Calculated properties

Formula; Space group; Case; Method; Remark; Result
Zn_2 on clean rutile TiO₂(110); -; most favorable adsorption geometry found, cluster unreacted with the surface; rev-vdW-DF2; "the same calculation in r2SCAN+rVV10 missed its lab check; depends on the slab's thickness"; "energy gain per atom on clustering of isolated adatoms (positive if clustering is favourable) 0.19 eV; energy cost of splitting off one atom as an isolated adatom 0.37 eV; energy per atom relative to the bulk metal 0.63 eV; cluster binding energy per atom with respect to atoms in vacuum (> 0 if bound) 0.48 eV"
rhombohedral LaAlO₃; -; point defect Sr_La, q = -1; r2SCAN; -; "average Bader charge of 3 O atoms 2.6 Å from the defect center -1.58 e; average Bader charge of 6 O atoms 2.7 Å from the defect center -1.57 e; average Bader charge of 3 O atoms 2.9 Å from the defect center -1.56 e; average Bader charge of 4 Al atoms 3.3 Å from the defect center 2.52 e"
amorphous In-Ga-O with In:Ga = 1:5; -; "In atom (with a share of the trapped electrons; neighbours O at 2.24, 2.25, 2.27 and 2.28 Å; nearest metal In at 2.95 Å; 5.06 Å from the defect) at interstitial H (charge -1; as a hydroxyl; nearest metals Ga at 2.4 Å, Ga at 2.7 Å, In at 2.7 Å, Ga at 2.8 Å and In at 3.2 Å)"; HSE06 on r2SCAN geometries; "such values missed their lab check, which had only other elements; a learned potential made the glass; it may ionize in a larger cell; metals trap two of the electrons, and in HSE06 such forms are almost never as stable as charge +1"; "C_Q(¹¹⁵In) 349 MHz; quadrupole asymmetry parameter η 0.68"
NbAl₃; #139; diffusion of interstitial helium, fast-diffusion direction, parallel to the (001) plane; r2SCAN + harmonic transition-state theory; "not checked against measurements; one hop wasn't confirmed by a DFT saddle, so a barrier may be higher; most of the impurity would be trapped at vacancies, so a measured diffusivity would be lower"; "log₁₀[D(100 °C)/(m² s⁻¹)] -17.1; log₁₀[D(400 °C)/(m² s⁻¹)] -12.0; log₁₀[D(800 °C)/(m² s⁻¹)] -9.7; apparent activation energy of the diffusion coefficient at 400 °C 0.85 eV; base-10 logarithm of the Arrhenius prefactor for diffusion in m²/s at 400 °C -5.7"
Cs single atom on pristine GaSe monolayer, free-standing; -; -; r2SCAN+rVV10; this method missed its lab check; "E_b at the lowest-energy site, relative to the free atom (positive = bound) 1.33 eV; most favourable site energy per Cs atom relative to bulk Cs -0.55 eV"
beta-Ga2O3; C2/m; vacancy of Ga next to interstitial H, on the Ga site with 4 O neighbours at a mean 1.84 Å, net spin 1 μB at charge -1 and 0 μB at charge -2, in a metastable form at charge -1; DD-r2SCAN; "the host also self-traps holes; such values missed their lab check"; emission linewidth at 0 K for hole capture by the -2 charge state 0.56 eV
tungstenite (WS₂); #194; C_S-V_W associate, 2H polytype, at the measured lattice, charge -2, C1 symmetry, local vibrational mode: the 3rd highest of 4; PBEsol; -; harmonic wavenumber ν̃ 518 cm^-1
aqueous cleavage of the Si-O bond of Si(OH)3-OAl(OH)3⁻ (a cluster model of a silicate of Al) by HF with H3O⁺; -; 3 additional explicit water molecules, 1 M preassociated etchant, associative pathway; LC-ωPBE-D3(BJ)/SMD//B3LYP-D4; "this method missed its lab check; the change with temperature is unreliable; the metal has fewer neighbors than in many solids, so may react far more easily than its film; the metal may hold too few waters; forms with a further bridge, which can be much lower, were left out"; per-bond log10 TST rate (rate in s⁻¹) for 1 M preassociated etchant at T = 80 °C 6.0
bare diamond(100), with symmetric dimers (2×1); -; "surface C atom (bonded to 3 C, and to O of the adsorbate; 0.1 Å above the adsorbate-free surface's top heavy atom) beside reacted H2O (split into OH (on C) and H (on C)), coverage 0.99 per nm²"; PBEsol ΔSCF on r2SCAN+rVV10 geometries; other products may be lower; "BE(C 1s) relative to E_vac of the surface prior to adsorption (single-line experimental calibration) 292.02 eV; C 1s chemical shift referenced to the substrate's own C 1s line 0.96 eV"
all-amorphous ZrO₂-on-Al₂O₃ stack; -; "O atom (bonded to 2 Al at 1.79 to 1.98 Å and 1 Zr at 2.04 Å; 4.8 Å from the defect's centre; 0.2 Å into the amorphous Al2O3 from the interface) at an O vacancy (charge 0; 0.9 Å into the amorphous Al2O3 from the interface) in a stack"; r2SCAN ΔSCF on HSE06 geometries; "atoms' shifts narrowly missed their lab check; one small model of the interface; includes a wider rearrangement of the stack; includes this model's interface dipole"; oxygen 1s binding energy minus its average over the interior of the amorphous ZrO₂ lacking the defect 0.35 eV
splitting of surface-bound NH into hydrogen and nitrogen adatoms on the (10-15) face of ruthenium already carrying 8.9 NH per square nanometer; -; cell cross-section 1.35 nm^2; rev-vdW-DF2; "not checked against measurements; the layer rearranges into a higher form than its reference, and a lower one may exist"; ΔE_r (each adsorbed species calculated separately) 0.00 eV
short-circuited metal-ferroelectric-metal capacitor with (001)-oriented Pca21 Hf₀.₅Zr₀.₅O₂ and RuAl(110) electrodes; -; 8 cation planes thick, ordered alloy, CsCl-type RuAl strained to fit the film, abrupt single-domain model, polarization counted from cubic fluorite, with 1/2 F added for each outermost cation at its top interface, polarized toward the top interface, at the interface that the polarization points toward; r2SCAN+rVV10; not checked against measurements; "number of contacts per unit area between film O and electrode Al atoms 5.0 per nm²; minimum distance between O in the film and Al in the electrode 1.79 Å; average O(film)–Al(electrode) contact distance 1.84 Å; number of contacts per unit area between film O and electrode Ru atoms 6.3 per nm²; minimum distance between O in the film and Ru in the electrode 2.16 Å; average O(film)–Ru(electrode) contact distance 2.25 Å"
isolated Ru atom on Ir(111) precovered with 1/4 monolayer of C; -; -; PBEsol; "the same calculation in r2SCAN+rVV10 missed its lab check on metal adatoms; the added element's arrangement is assumed"; adatom binding energy relative to the free atom (negative = bound) -8.313 eV
a free-standing (100) film of 6 cation layers cut from polar orthorhombic (Pca21) ZrO2; -; polar axis c, 1×2 cell, bare, doped with 1 Y for Zr and 1 interstitial H per 51 Å² cell, dopants in the second cation layer; r2SCAN on r2SCAN+rVV10 geometries; "not checked against measurements; the doped film is only metastable; includes a move of the H to the surface"; "energy of solution with bixbyite Y₂O₃ and H₂O as reactants and monoclinic ZrO₂ as product -0.762 eV per Y; change in vacuum-level offset upon doping (face nearer the dopants minus far face) -1.39 eV"
single Cu adatom at a type-A step edge (square microfacet) of Ag(111); -; -; RPBE; the same calculation in r2SCAN+rVV10 missed its lab check on metal adatoms; adsorption energy at the step foot, relative to the free atom (negative = bound) -2.401 eV
amorphous In-Zn-O with In:Zn = 1:5; -; "In atom (bonded to 6 O; to 5 O without the defect; 3.82 Å from the defect) at an O vacancy holding one H (charge +1; as H on metal; the missing O was bonded to 1 In and 3 Zn; nearest metals In at 2.0 Å, Zn at 2.1 Å, Zn at 2.3 Å, Zn at 3.1 Å and Zn at 3.2 Å)"; r2SCAN; "not checked against measurements; a learned potential made the glass; without the cell's charged background, about 0.2 eV higher per unit of positive charge; with the core hole its sign may differ"; "initial-state ΔBE(In 1s) vs. the In mean in the defect-free film -0.12 eV; In 1s BE shift (initial state only, same atom, defective minus pristine) -0.21 eV"
gaseous Ge(allyl)Me3; -; name: (allyl)trimethylgermane; binary-encounter-Bethe (BEB) theory on G0W0 levels//ωB97X-D3(BJ); not checked against measurements; "σ_ion (total, electron impact, 10 eV) 0.182 Å²; σ_ion (total, electron impact, 12 eV) 1.01 Å²; σ_ion (total, electron impact, 15 eV) 3.25 Å²; σ_ion (total, electron impact, 20 eV) 8.41 Å²; σ_ion (total, electron impact, 30 eV) 15.6 Å²; σ_ion (total, electron impact, 50 eV) 20.9 Å²"
stepped Ni(100) surface with a single Nb adatom at a close-packed step; -; -; transition-state theory on RPBE; "the same calculation in r2SCAN+rVV10 missed its lab check on barriers; the adatom is metastable, as it's lower once it enters or rearranges the surface; the prefactor is assumed, and may be tenfold off"; "k_ex,down per path (T = 25 °C) 670000 s⁻¹; k_ex,down per path (T = 100 °C) 1.4e+07 s⁻¹; k_ex,down per path (T = 250 °C) 4.8e+08 s⁻¹; k_ex,down per path (T = 400 °C) 3.3e+09 s⁻¹"
TiB2; P6/mmm; AlB2-type structure, in shear on (10-10) along [-12-10], other stresses relaxed; r2SCAN; -; "relative volume change at 21% shear strain 3.2 %; relative volume change at 24.5% shear strain 4.4 %; relative volume change at 28% shear strain 5.9 %; relative volume change at 29.8% shear strain 7.0 %; relative volume change at 30.6% shear strain 7.6 %; relative volume change at 31.5% shear strain 8.4 %"
zincblende GaP; #216; Mg_Ga-V_P associate, charge -3, spin 1/2, about Cs symmetry, nucleus: P with 4 Ga at 2.36 to 2.38 Å, 6.27 Å from the atom with the most spin, mean of 2 alike; DD-PBE0 on HSE06 geometries; -; Voronoi spin population of the atom 0.019 electrons
clean monoclinic HfO₂(-111) surface; -; one impact of a neutral 50 eV Xe atom, along the surface normal, aiming point 0.1 Å from the uppermost Hf atom, trajectory missing O at the top by 1.69 Å and Hf 0.9 Å below the top by 0.10 Å, 0 K slab, depth d > 0 below the host's highest atom, d < 0 above it; r2SCAN molecular dynamics; one trajectory, not a mean; "projectile depth at 1.3 fs -3.84 Å; projectile depth at 8.9 fs -3.19 Å; projectile depth at 16.5 fs -2.54 Å; projectile depth at 24.1 fs -1.89 Å; projectile depth at 31.9 fs -1.24 Å; projectile depth at 41.3 fs -0.65 Å"
O vacancy near the interface of HfO2/SiO2 on Si(001) (model 2); -; 0.5 Å into the amorphous SiO2 from interface 1, the upper (001) face of Si against SiO2, total charge 0, reaction: Si-Si + H2O → Si-OH + H-Si; RPBE + transition-state theory with a kT/h prefactor; "one path at one site in one model; the bonds that change differ from those named; not checked against measurements"; "log10(k_f/s⁻¹) with zero-point energy correction at 125 °C -17.0; log10(k_f/s⁻¹) with zero-point energy correction at 400 °C -4.6; log10 of the reverse-reaction rate per second with zero-point vibrational energy correction, 125 °C -11.3; log10 of the reverse-reaction rate per second with zero-point vibrational energy correction, 400 °C -1.2"
TaCl₄* on Al₃Ta(110) (Al-terminated) with 4.3 I per nm² pre-adsorbed; -; cell cross-section 1.4 nm^2; RPBE//rev-vdW-DF2; "the same calculation in rev-vdW-DF2 missed its lab check on clean surfaces; the layer rearranges into a higher form than its reference, and a lower one may exist; an adsorbed state may be short-lived; the program warned about an electronic state"; change in adsorption energy relative to the clean surface (positive = weaker binding) 2.78 eV
low quartz (SiO₂); -; Ga_Si-S_O associate, charge state +1, C1 symmetry; RPBE at r2SCAN's lattice; -; bond length r(S–O) in the defect centre 1.671 Å
reactant complex (RC) for the insertion reaction TaCl₅ + SiHCl → Ta(SiHCl₂)Cl₄ in the gas phase; -; S = 0; r2SCAN-D4//ωB97X-D3(BJ); not checked against measurements; 298 K enthalpy referenced to the isolated reactants -103.7 kJ mol⁻¹
gas-phase ion-pair formation e⁻ + YCl3(OMe2) → YCl3⁻ + Me2O⁺ + e⁻; -; -; CCSD(T)//ωB97X-D3(BJ); not checked against measurements; thermodynamic threshold (T = 0 K) 9.86 eV
an extra He atom in amorphous MoN; -; mean over cells; r2SCAN; "not checked against measurements; a learned potential made the glass"; zero-point correction to the solution energy at the most stable site (from He gas) 0.09 eV
gaseous Fe(acac)3⁺; -; triplet, cation of: tris(acetylacetonato)iron; ωB97M-V//ωB97X-D3(BJ); a ground state's spin is unsure; electronic energy of the septet relative to the triplet -0.16 eV
decomposition of Si₃H₈* to SiH₃SiH₂* + SiH₃* on t-WSi₂(112) with Si termination and a precoverage of 12.9 O/nm²; -; cell cross-section 1.24 nm^2; r2SCAN+rVV10//rev-vdW-DF2; "not checked against measurements; the surface itself rearranges; it may split as it lands; may include a further rebuilding of the surface"; ΔE_r (each adsorbed species calculated separately) 0.17 eV
amorphous In-Ga-O with In:Ga = 2:1; -; "Ga atom (neighbours O at 1.88, 1.90, 1.95 and 2.18 Å; H at 1.68 Å; nearest metal In at 3.14 Å; 1.68 Å from the defect) at interstitial H (charge -1; as H on metal; nearest metals Ga at 1.7 Å, In at 1.9 Å, Ga at 3.0 Å, In at 3.2 Å and In at 3.4 Å)"; r2SCAN ΔSCF; "not checked against measurements; a learned potential made the glass; the structure isn't a minimum in HSE06; usually not the lowest form at this charge; without the cell's charged background, about 0.2 eV higher per unit of positive charge"; Ga 2p core-level binding energy shift relative to the Ga average in the defect-free film -0.15 eV
free-molecule process NbCl₅(thf) + e⁻ → NbCl₄(thf)⁺ + Cl⁻ + e⁻; -; thf: tetrahydrofuran; ωB97M-V//ωB97X-D3(BJ); not checked against measurements; thermodynamic threshold (T = 0 K) 6.42 eV
CF₃CO adsorbate on Rh(100); -; -; rev-vdW-DF2; -; "sum of net atomic Bader charges over the adsorbate -0.68 e; work function change upon adsorption at one adsorbate per 1.16 nm² 0.37 eV; maximum harmonic vibrational wavenumber of the adsorbate 1153 cm^-1"